## orthorhombic Fe$_{3}$Co$_{5}$Pt$_{8}$ (Amm2, no. 38)
rev-vdW-DF2 results
remark: doubtful: it includes the strain energy of another functional's geometry
E$_{form}$: -0.11 eV atom⁻¹

## monoclinic CuIn$_{4}$AuSn$_{4}$ (C2, no. 5)
LAK results
remark: doubtful: it includes the strain energy of another functional's geometry
E$_{form}$: 0.12 eV atom⁻¹

## MgZnO2 (C2)
SevenNet-l3i5 (machine-learned potential) results
E$_{form}$: -2.02 eV atom⁻¹

## orthorhombic BaPbZr$_{2}$O$_{6}$ (Cmmm, no. 65)
DFT-r2SCAN results
remark: doubtful: it includes the strain energy of another functional's geometry
E$_{form}$: -3.17 eV atom⁻¹

## orthorhombic Ba$_{3}$ZrNbSnO$_{9}$ (Amm2, no. 38)
DFT-PBE results
E$_{form}$: -2.75 eV atom⁻¹

## trigonal GeSi$_{4}$C$_{5}$ (P3m1, no. 156)
PET-MAD-S 1.6 (machine-learned potential) results
E$_{form}$: -0.19 eV atom⁻¹

## orthorhombic VHfSi$_{2}$ (Pmmm, no. 47)
DFT-PBE results
E$_{form}$: -0.32 eV atom⁻¹

## orthorhombic SrPbZr$_{2}$O$_{6}$ (Pmm2, no. 25)
MACE-MPA-0 (machine-learned potential) results
E$_{form}$: -2.98 eV atom⁻¹